Computed values

| compound | system | method | remark | final-state Bader charge of C, including the core-hole charge [e] | core-hole-induced increase in the adsorbate's Bader electron count (overestimates CT) |
|---|---|---|---|---|---|
| Si(100)-(2×1) with every dimer capped by one OH and one H, the OH groups aligned on one side of the row | C atom (in a molecule with no bond to the surface; bonded to 3 F and C) of intact adsorbed CF3COOH, 0.85 nm⁻² coverage | r2SCAN on r2SCAN+rVV10 geometries | the surface is metastable, as it has a lower form; at best metastable, as a reacted form is lower; less sure, as electrons probably drifted into a level that the hole pulls down | 0.94 | 0.09 |